{"formula": "AlSiSe₃", "sg": "#162", "case": "p-type transport", "xc": "r2SCAN+SOC", "highest power factor over relaxation time (300 K) [×10¹⁰ W/(m K² s)]": 24, "highest power factor over relaxation time (600 K) [×10¹⁰ W/(m K² s)]": 38, "highest power factor over relaxation time (900 K) [×10¹⁰ W/(m K² s)]": 46}
{"formula": "Mg₃BN₃", "sg": "#194", "case": "p-type transport", "xc": "r2SCAN+SOC", "highest power factor over relaxation time (300 K) [×10¹⁰ W/(m K² s)]": 15, "highest power factor over relaxation time (600 K) [×10¹⁰ W/(m K² s)]": 32, "highest power factor over relaxation time (900 K) [×10¹⁰ W/(m K² s)]": 47}
{"formula": "bowieite (Rh₂S₃)", "case": "p-type transport", "xc": "r2SCAN+SOC", "remark": "The undoped crystal's own electrons and holes change the coefficient by 10 μV/K or more up to 10¹⁹ per cm³ at 600 K and up to 10²⁰ at 900 K, and the second set's often at heavier doping and lower temperature too. Those values hang on the gap, and on giving electrons and holes the same relaxation time. r2SCAN usually makes a gap too narrow. HSE06 gives these bands a gap of 1.15 eV", "highest power factor over relaxation time (300 K) [×10¹⁰ W/(m K² s)]": 9.6, "highest power factor over relaxation time (600 K) [×10¹⁰ W/(m K² s)]": 28, "highest power factor over relaxation time (900 K) [×10¹⁰ W/(m K² s)]": 44}
{"formula": "In(NO3)3", "sg": "Cc", "case": "electrons", "xc": "HSE06+SOC", "remark": "The electrons are so heavy that they may hop rather than move in bands, which the calculation assumes", "highest power factor over relaxation time (300 K) [×10¹⁰ W/(m K² s)]": 7.9, "highest power factor over relaxation time (600 K) [×10¹⁰ W/(m K² s)]": 7.0, "highest power factor over relaxation time (900 K) [×10¹⁰ W/(m K² s)]": 6.2}
{"formula": "stannite Ag2CdGeSe4", "sg": "I-42m", "case": "holes", "xc": "r2SCAN+SOC", "remark": "The undoped crystal's own electrons and holes change the coefficient by 10 μV/K or more up to 10¹⁹ per cm³ at 600 K and up to 10²⁰ at 900 K, and the second set's often at heavier doping and lower temperature too. Those values, of which some even have their sign reversed, hang on the gap, and on giving electrons and holes the same relaxation time. r2SCAN usually makes a gap too narrow. HSE06 gives these bands a gap of 0.81 eV", "highest power factor over relaxation time (300 K) [×10¹⁰ W/(m K² s)]": 16, "highest power factor over relaxation time (600 K) [×10¹⁰ W/(m K² s)]": 41, "highest power factor over relaxation time (900 K) [×10¹⁰ W/(m K² s)]": 60}
{"formula": "1T-PtS2", "sg": "P-3m1", "case": "electrons", "xc": "r2SCAN+SOC", "remark": "The undoped crystal's own electrons and holes change the coefficient by 10 μV/K or more up to 10¹⁹ per cm³ at 900 K, and the second set's often at heavier doping and lower temperature too. Those values hang on the gap, and on giving electrons and holes the same relaxation time. r2SCAN usually makes a gap too narrow. HSE06 gives these bands a gap of 1.29 eV", "highest power factor over relaxation time (300 K) [×10¹⁰ W/(m K² s)]": 54, "highest power factor over relaxation time (600 K) [×10¹⁰ W/(m K² s)]": 130, "highest power factor over relaxation time (900 K) [×10¹⁰ W/(m K² s)]": 190}
{"formula": "barium yttrium tungsten oxide (Ba₃Y₂WO₉)", "sg": "#164", "case": "n-type carriers", "xc": "HSE06+SOC", "highest power factor over relaxation time (300 K) [×10¹⁰ W/(m K² s)]": 24, "highest power factor over relaxation time (600 K) [×10¹⁰ W/(m K² s)]": 39, "highest power factor over relaxation time (900 K) [×10¹⁰ W/(m K² s)]": 44}
{"formula": "Bi4SeS5", "sg": "C2/m", "case": "holes", "xc": "r2SCAN+SOC", "remark": "The undoped crystal's own electrons and holes change the coefficient by 10 μV/K or more up to 10¹⁸ per cm³ at 300 K, up to 10²⁰ at 600 K and up to 10²⁰ at 900 K, and the second set's often at heavier doping and lower temperature too. Those values, of which some even have their sign reversed, hang on the gap, and on giving electrons and holes the same relaxation time. r2SCAN usually makes a gap too narrow. HSE06 gives these bands a gap of 0.44 eV", "highest power factor over relaxation time (300 K) [×10¹⁰ W/(m K² s)]": 18, "highest power factor over relaxation time (600 K) [×10¹⁰ W/(m K² s)]": 40, "highest power factor over relaxation time (900 K) [×10¹⁰ W/(m K² s)]": 47}
{"formula": "Bi₂GeTe₄", "sg": "#166", "case": "p-type transport", "xc": "HSE06+SOC", "highest power factor over relaxation time (300 K) [×10¹⁰ W/(m K² s)]": 16, "highest power factor over relaxation time (600 K) [×10¹⁰ W/(m K² s)]": 42, "highest power factor over relaxation time (900 K) [×10¹⁰ W/(m K² s)]": 67}
{"formula": "calcium aluminum hydride (CaAlH₅)", "sg": "#14", "case": "p-type transport", "xc": "HSE06+SOC", "highest power factor over relaxation time (with a coefficient of at least 100 microvolt per K, 300 K) [×10¹⁰ W/(m K² s)]": 4.0}
{"formula": "potassium antimonide (KSb₂)", "sg": "#12", "case": "n-type carriers", "xc": "r2SCAN+SOC", "remark": "The undoped crystal's own electrons and holes change the coefficient by 10 μV/K or more up to 10¹⁸ per cm³ at 600 K and up to 10¹⁹ at 900 K, and the second set's often at heavier doping and lower temperature too. Those values hang on the gap, and on giving electrons and holes the same relaxation time. r2SCAN usually makes a gap too narrow. HSE06 gives these bands a gap of 0.64 eV", "highest power factor over relaxation time (300 K) [×10¹⁰ W/(m K² s)]": 8.5, "highest power factor over relaxation time (600 K) [×10¹⁰ W/(m K² s)]": 25, "highest power factor over relaxation time (900 K) [×10¹⁰ W/(m K² s)]": 42}
{"formula": "Ge3Sb4O12", "sg": "I-43d", "case": "electrons", "xc": "r2SCAN+SOC", "highest power factor over relaxation time (300 K) [×10¹⁰ W/(m K² s)]": 20, "highest power factor over relaxation time (600 K) [×10¹⁰ W/(m K² s)]": 29, "highest power factor over relaxation time (900 K) [×10¹⁰ W/(m K² s)]": 31}
{"formula": "Ag₅AsO₄F₂", "sg": "#38", "case": "n-type carriers", "xc": "r2SCAN+SOC", "remark": "The undoped crystal's own electrons and holes change the coefficient by 10 μV/K or more up to 10¹⁹ per cm³ at 300 K, up to 10¹⁹ at 600 K and up to 10²⁰ at 900 K, and the second set's often at heavier doping and lower temperature too. Those values hang on the gap, and on giving electrons and holes the same relaxation time. r2SCAN usually makes a gap too narrow. HSE06 gives these bands a gap of 1.15 eV", "highest power factor over relaxation time (300 K) [×10¹⁰ W/(m K² s)]": 2.2, "highest power factor over relaxation time (600 K) [×10¹⁰ W/(m K² s)]": 6.0, "highest power factor over relaxation time (900 K) [×10¹⁰ W/(m K² s)]": 11}
{"formula": "ZnYAsO", "sg": "#129", "case": "n-type carriers", "xc": "r2SCAN+SOC", "highest power factor over relaxation time (300 K) [×10¹⁰ W/(m K² s)]": 25, "highest power factor over relaxation time (600 K) [×10¹⁰ W/(m K² s)]": 76, "highest power factor over relaxation time (900 K) [×10¹⁰ W/(m K² s)]": 130}
{"formula": "bismuth telluride (Bi₂Te₃)", "sg": "#12", "case": "p-type transport", "xc": "r2SCAN+SOC", "remark": "The undoped crystal's own electrons and holes change the coefficient by 10 μV/K or more up to 10¹⁹ per cm³ at 300 K, up to 10²⁰ at 600 K and up to 10²⁰ at 900 K, and the second set's often at heavier doping and lower temperature too. Those values, of which some even have their sign reversed, hang on the gap, and on giving electrons and holes the same relaxation time. r2SCAN usually makes a gap too narrow. HSE06 gives these bands a gap of 0.13 eV", "highest power factor over relaxation time (300 K) [×10¹⁰ W/(m K² s)]": 16, "highest power factor over relaxation time (600 K) [×10¹⁰ W/(m K² s)]": 34, "highest power factor over relaxation time (900 K) [×10¹⁰ W/(m K² s)]": 44}
{"formula": "Ru-Nb-Al compound Ru₂NbAl", "sg": "#225", "case": "p-type transport", "xc": "HSE06+SOC", "highest power factor over relaxation time (300 K) [×10¹⁰ W/(m K² s)]": 12, "highest power factor over relaxation time (600 K) [×10¹⁰ W/(m K² s)]": 41, "highest power factor over relaxation time (900 K) [×10¹⁰ W/(m K² s)]": 81}
{"formula": "LaInS3", "sg": "Pnma", "case": "holes", "xc": "r2SCAN+SOC", "remark": "The undoped crystal's own electrons and holes change the coefficient by 10 μV/K or more up to 10¹⁸ per cm³ at 900 K, and the second set's often at heavier doping and lower temperature too. Those values hang on the gap, and on giving electrons and holes the same relaxation time. r2SCAN usually makes a gap too narrow. HSE06 gives these bands a gap of 1.79 eV", "highest power factor over relaxation time (300 K) [×10¹⁰ W/(m K² s)]": 16, "highest power factor over relaxation time (600 K) [×10¹⁰ W/(m K² s)]": 30, "highest power factor over relaxation time (900 K) [×10¹⁰ W/(m K² s)]": 37}
{"formula": "sodium barium bismuth oxide (NaBa₃BiO₆)", "sg": "#167", "case": "n-type carriers", "xc": "r2SCAN+SOC", "highest power factor over relaxation time (300 K) [×10¹⁰ W/(m K² s)]": 2.9, "highest power factor over relaxation time (600 K) [×10¹⁰ W/(m K² s)]": 7.5, "highest power factor over relaxation time (900 K) [×10¹⁰ W/(m K² s)]": 12}
{"formula": "lithium barium phosphide (LiBaP)", "sg": "#194", "case": "p-type transport", "xc": "HSE06+SOC", "highest power factor over relaxation time (300 K) [×10¹⁰ W/(m K² s)]": 6.5, "highest power factor over relaxation time (600 K) [×10¹⁰ W/(m K² s)]": 21, "highest power factor over relaxation time (900 K) [×10¹⁰ W/(m K² s)]": 43}
{"formula": "Ba(BF4)F", "sg": "Pmn21", "case": "electrons", "xc": "r2SCAN+SOC", "highest power factor over relaxation time (300 K) [×10¹⁰ W/(m K² s)]": 3.7, "highest power factor over relaxation time (600 K) [×10¹⁰ W/(m K² s)]": 11, "highest power factor over relaxation time (900 K) [×10¹⁰ W/(m K² s)]": 20}
{"formula": "sodium tin oxide (Na₂SnO₃)", "sg": "#15", "case": "n-type carriers", "xc": "HSE06+SOC", "highest power factor over relaxation time (300 K) [×10¹⁰ W/(m K² s)]": 2.5, "highest power factor over relaxation time (600 K) [×10¹⁰ W/(m K² s)]": 6.8, "highest power factor over relaxation time (900 K) [×10¹⁰ W/(m K² s)]": 12}
{"formula": "sodium gold oxide (Na₃AuO₂)", "sg": "#136", "case": "n-type carriers", "xc": "r2SCAN+SOC", "highest power factor over relaxation time (300 K) [×10¹⁰ W/(m K² s)]": 8.6, "highest power factor over relaxation time (600 K) [×10¹⁰ W/(m K² s)]": 21, "highest power factor over relaxation time (900 K) [×10¹⁰ W/(m K² s)]": 28}
{"formula": "cesium cadmium gold sulfide (CsCdAuS₂)", "sg": "#67", "case": "p-type transport", "xc": "r2SCAN+SOC", "highest power factor over relaxation time (300 K) [×10¹⁰ W/(m K² s)]": 14, "highest power factor over relaxation time (600 K) [×10¹⁰ W/(m K² s)]": 28, "highest power factor over relaxation time (900 K) [×10¹⁰ W/(m K² s)]": 38}
{"formula": "SnZnAsP", "sg": "#24", "case": "p-type transport", "xc": "r2SCAN+SOC", "remark": "The undoped crystal's own electrons and holes change the coefficient by 10 μV/K or more up to 10¹⁸ per cm³ at 900 K, and the second set's often at heavier doping and lower temperature too. Those values hang on the gap, and on giving electrons and holes the same relaxation time. r2SCAN usually makes a gap too narrow. HSE06 gives these bands a gap of 1.13 eV", "highest power factor over relaxation time (300 K) [×10¹⁰ W/(m K² s)]": 11, "highest power factor over relaxation time (600 K) [×10¹⁰ W/(m K² s)]": 36, "highest power factor over relaxation time (900 K) [×10¹⁰ W/(m K² s)]": 68}
{"formula": "Ba3ZnSb2O9", "sg": "P63/mmc", "case": "holes", "xc": "HSE06+SOC", "highest power factor over relaxation time (300 K) [×10¹⁰ W/(m K² s)]": 25, "highest power factor over relaxation time (600 K) [×10¹⁰ W/(m K² s)]": 34, "highest power factor over relaxation time (900 K) [×10¹⁰ W/(m K² s)]": 37}
{"formula": "LuOBr", "sg": "#129", "case": "n-type carriers", "xc": "HSE06+SOC", "highest power factor over relaxation time (with a coefficient of at least 100 microvolt per K, 300 K) [×10¹⁰ W/(m K² s)]": 4.1, "highest power factor over relaxation time (with a coefficient of at least 100 microvolt per K, 600 K) [×10¹⁰ W/(m K² s)]": 14, "highest power factor over relaxation time (with a coefficient of at least 100 microvolt per K, 900 K) [×10¹⁰ W/(m K² s)]": 29}
{"formula": "orthorhombic AlCsH₄", "case": "n-type carriers", "xc": "HSE06+SOC", "highest power factor over relaxation time (300 K) [×10¹⁰ W/(m K² s)]": 21, "highest power factor over relaxation time (600 K) [×10¹⁰ W/(m K² s)]": 36, "highest power factor over relaxation time (900 K) [×10¹⁰ W/(m K² s)]": 43}
{"formula": "Mg₃Si₄O₁₂H₂", "sg": "#2", "case": "p-type transport", "xc": "HSE06+SOC", "remark": "The holes are so heavy that they may hop rather than move in bands, which the calculation assumes", "highest power factor over relaxation time (300 K) [×10¹⁰ W/(m K² s)]": 12, "highest power factor over relaxation time (600 K) [×10¹⁰ W/(m K² s)]": 20, "highest power factor over relaxation time (900 K) [×10¹⁰ W/(m K² s)]": 24}
{"formula": "calcium magnesium antimonide (CaMg₂Sb₂)", "sg": "#164", "case": "p-type transport", "xc": "HSE06+SOC", "highest power factor over relaxation time (300 K) [×10¹⁰ W/(m K² s)]": 3.5, "highest power factor over relaxation time (600 K) [×10¹⁰ W/(m K² s)]": 11, "highest power factor over relaxation time (900 K) [×10¹⁰ W/(m K² s)]": 21}
{"formula": "dysprosium rhodium carbide (DyRh₃C)", "sg": "#221", "case": "n-type carriers", "xc": "HSE", "highest power factor over relaxation time (300 K) [×10¹⁰ W/(m K² s)]": 0.76, "highest power factor over relaxation time (600 K) [×10¹⁰ W/(m K² s)]": 2.9, "highest power factor over relaxation time (900 K) [×10¹⁰ W/(m K² s)]": 5.5}
{"formula": "strontium zinc phosphide (Sr₂ZnP₂)", "sg": "#36", "case": "n-type carriers", "xc": "r2SCAN+SOC", "highest power factor over relaxation time (with a coefficient of at least 100 microvolt per K, 300 K) [×10¹⁰ W/(m K² s)]": 6.0, "highest power factor over relaxation time (with a coefficient of at least 100 microvolt per K, 600 K) [×10¹⁰ W/(m K² s)]": 16}
{"formula": "SnCuYSe₂S", "sg": "#63", "case": "p-type transport", "xc": "HSE06+SOC", "highest power factor over relaxation time (with a coefficient of at least 100 microvolt per K, 300 K) [×10¹⁰ W/(m K² s)]": 15}